crystal & symmetry & functional & cell volume per atom [Å^3/atom] \\
\hline
Al2BP3 & I-4m2, #119 & PET-OMAD-S (machine-learned potential) & 17.2 \\